Computed values

* wurtzite GaN with substitutional Be (8.33% of cations) and substitutional O (8.33% of anions), stress-free, Ga<sub>44</sub>Be<sub>4</sub>N<sub>44</sub>O<sub>4</sub> SQS supercell, one configuration: DFT (r2SCAN) (remark: not checked against measurements) longitudinal sound velocity v<sub>33</sub>^D 8.19 km s⁻¹
* yttrium-doped wurtzite Al<sub>0.75</sub>Sc<sub>0.25</sub>N (16.7% of cation sites), (0001) film, ε<sub>xx</sub> = ε<sub>yy</sub> = -1%, single SQS cell (Al<sub>28</sub>Sc<sub>12</sub>Y<sub>8</sub>N<sub>48</sub>): DFT (r2SCAN) (remark: not checked against measurements) longitudinal sound velocity v<sub>33</sub>^D 8.14 km s⁻¹
* boron-doped wurtzite Al<sub>0.75</sub>Sc<sub>0.25</sub>N (8.33% of cation sites), stress-free, Al<sub>32</sub>Sc<sub>12</sub>B<sub>4</sub>N<sub>48</sub> SQS supercell, one configuration: DFT (r2SCAN) longitudinal sound velocity v<sub>33</sub>^D 9.37 km s⁻¹
* (Ga, La)-codoped w-AlN with Ga on 4.17% and La on 4.17% of cation sites, stress-free, Al<sub>44</sub>Ga<sub>2</sub>La<sub>2</sub>N<sub>48</sub> SQS supercell, one configuration: DFT (r2SCAN) longitudinal sound velocity v<sub>33</sub>^D 10.27 km s⁻¹
* wurtzite Zn<sub>0.67</sub>Mg<sub>0.33</sub>O doped with Hf (4.17% of cation sites), charge-compensated by cation vacancies (4.17% of cation sites), stress-free, Zn<sub>28</sub>Mg<sub>16</sub>Hf<sub>2</sub>O<sub>48</sub> SQS supercell, one configuration: DFT (PBEsol) (remark: not checked against measurements) longitudinal sound velocity v<sub>33</sub>^D 5.47 km s⁻¹
* gadolinium-doped wurtzite GaN (33.3% of cation sites), (0001) film, ε<sub>xx</sub> = ε<sub>yy</sub> = 0%, single SQS cell (Ga<sub>32</sub>Gd<sub>16</sub>N<sub>48</sub>): DFT-LDA (remark: not checked against measurements) longitudinal sound velocity v<sub>33</sub>^D 5.84 km s⁻¹
* (Mg, Si)-codoped w-AlN with Mg on 25% and Si on 25% of cation sites, stress-free, Al<sub>24</sub>Mg<sub>12</sub>Si<sub>12</sub>N<sub>48</sub> SQS supercell, one configuration: DFT (PBEsol) longitudinal sound velocity v<sub>33</sub>^D 10.30 km s⁻¹
* (B, La)-codoped w-AlN with B on 12.5% and La on 12.5% of cation sites, stress-free, Al<sub>36</sub>B<sub>6</sub>La<sub>6</sub>N<sub>48</sub> SQS supercell, one configuration: r²SCAN+rVV10 longitudinal sound velocity v<sub>33</sub>^D 8.91 km s⁻¹
* (Mg, Ge)-codoped w-AlN with Mg on 25% and Ge on 25% of cation sites, stress-free, Al<sub>24</sub>Mg<sub>12</sub>Ge<sub>12</sub>N<sub>48</sub> SQS supercell, one configuration: DFT (r2SCAN) longitudinal sound velocity v<sub>33</sub>^D 9.42 km s⁻¹
* wurtzite GaN with Sc on 41.7% of the cation sites, with the dopants confined to every second basal plane, stress-free, Ga28Sc20N48 cell: DFT (PBEsol) (remark: not checked against measurements) longitudinal sound velocity v<sub>33</sub>^D 6.99 km s⁻¹
* (Ca, Ti)-codoped w-AlN with Ca on 8.33% and Ti on 8.33% of cation sites, (0001) film, ε<sub>xx</sub> = ε<sub>yy</sub> = -2%, single SQS cell (Al<sub>40</sub>Ca<sub>4</sub>Ti<sub>4</sub>N<sub>48</sub>): DFT-LDA (remark: not checked against measurements) longitudinal sound velocity v<sub>33</sub>^D 10.12 km s⁻¹
* wz-Al<sub>0.67</sub>Sc<sub>0.33</sub>N alloyed with P at an anion fraction of 8.33%, stress-free, Al<sub>32</sub>Sc<sub>16</sub>P<sub>4</sub>N<sub>44</sub> SQS supercell, one configuration: r²SCAN+rVV10 longitudinal sound velocity v<sub>33</sub>^D 8.99 km s⁻¹
* gallium-doped wurtzite Al<sub>0.75</sub>Sc<sub>0.25</sub>N (8.33% of cation sites), (0001) film, ε<sub>xx</sub> = ε<sub>yy</sub> = +2%, single SQS cell (Al<sub>32</sub>Sc<sub>12</sub>Ga<sub>4</sub>N<sub>48</sub>): DFT (PBEsol) (remark: not checked against measurements) longitudinal sound velocity v<sub>33</sub>^D 8.40 km s⁻¹
* (Ca, Zr)-codoped w-AlN with Ca on 12.5% and Zr on 12.5% of cation sites, stress-free, Al<sub>36</sub>Ca<sub>6</sub>Zr<sub>6</sub>N<sub>48</sub> SQS supercell, one configuration: r²SCAN+rVV10 longitudinal sound velocity v<sub>33</sub>^D 8.78 km s⁻¹
* wurtzite AlN with La on 16.7% of the cation sites, (0001) film at +2% biaxial strain, one quasi-random Al40La8N48 cell: DFT (PBEsol) (remark: not checked against measurements) longitudinal sound velocity v<sub>33</sub>^D 8.23 km s⁻¹
* wurtzite Al0.75Sc0.25N with Ga on 16.7% of the cation sites, (0001) film at -1% biaxial strain, one quasi-random Al28Sc12Ga8N48 cell: r²SCAN+rVV10 (remark: not checked against measurements) longitudinal sound velocity v<sub>33</sub>^D 9.01 km s⁻¹
* wurtzite GaN doped with Zr (6.25% of cation sites), charge-compensated by cation vacancies (2.08% of cation sites), stress-free, Ga<sub>44</sub>Zr<sub>3</sub>N<sub>48</sub> SQS supercell, one configuration: hybrid DFT (HSE06) (remark: not checked against measurements) longitudinal sound velocity v<sub>33</sub>^D 7.72 km s⁻¹
* gadolinium-doped wurtzite AlN (33.3% of cation sites), stress-free, Al<sub>32</sub>Gd<sub>16</sub>N<sub>48</sub> SQS supercell, one configuration: r²SCAN+rVV10 longitudinal sound velocity v<sub>33</sub>^D 6.94 km s⁻¹
* (Mg, Hf)-codoped w-Al<sub>0.67</sub>Sc<sub>0.33</sub>N with Mg on 8.33% and Hf on 8.33% of cation sites, stress-free, Al<sub>24</sub>Sc<sub>16</sub>Hf<sub>4</sub>Mg<sub>4</sub>N<sub>48</sub> SQS supercell, one configuration: r²SCAN+rVV10 longitudinal sound velocity v<sub>33</sub>^D 7.39 km s⁻¹
* yttrium-doped wurtzite Ga<sub>0.75</sub>Sc<sub>0.25</sub>N (4.17% of cation sites), stress-free, Ga<sub>34</sub>Sc<sub>12</sub>Y<sub>2</sub>N<sub>48</sub> SQS supercell, one configuration: DFT (r2SCAN) (remark: not checked against measurements) longitudinal sound velocity v<sub>33</sub>^D 7.13 km s⁻¹
* C/O co-substituted wurtzite-type Al<sub>0.67</sub>Sc<sub>0.33</sub>N with anion fractions x_C = 4.17% and x_O = 4.17%, stress-free, Al<sub>32</sub>Sc<sub>16</sub>C<sub>2</sub>N<sub>44</sub>O<sub>2</sub> SQS supercell, one configuration: r²SCAN+rVV10 longitudinal sound velocity v<sub>33</sub>^D 8.85 km s⁻¹
* ytterbium-doped wurtzite AlN (25% of cation sites), stress-free, Al<sub>36</sub>Yb<sub>12</sub>N<sub>48</sub> SQS supercell, one configuration: DFT-LDA longitudinal sound velocity v<sub>33</sub>^D 7.25 km s⁻¹
* (Ca, Si)-codoped w-Al<sub>0.67</sub>Sc<sub>0.33</sub>N with Ca on 4.17% and Si on 4.17% of cation sites, stress-free, Al<sub>28</sub>Sc<sub>16</sub>Si<sub>2</sub>Ca<sub>2</sub>N<sub>48</sub> SQS supercell, one configuration: r²SCAN+rVV10 longitudinal sound velocity v<sub>33</sub>^D 8.72 km s⁻¹
* wurtzite Zn<sub>0.67</sub>Mg<sub>0.33</sub>O doped with Sc (4.17% of cation sites), charge-compensated by cation vacancies (2.08% of cation sites), stress-free, Zn<sub>29</sub>Mg<sub>16</sub>Sc<sub>2</sub>O<sub>48</sub> SQS supercell, one configuration: hybrid DFT (HSE06) (remark: not checked against measurements) longitudinal sound velocity v<sub>33</sub>^D 6.34 km s⁻¹